Calculated properties

| Compound | Space group | Functional | Modulus of rigidity (G) [GPa] | Young's modulus [GPa] | Poisson's coefficient ν | Crystal density [g/cm3] | Bulk modulus [GPa] | Ranganathan–Ostoja-Starzewski anisotropy index |
|---|---|---|---|---|---|---|---|---|
| Ba3P2 | I-42d | r²SCAN+rVV10 | 18.5 | 46.4 | 0.25 | 4.50 | 31.3 | 0.31 |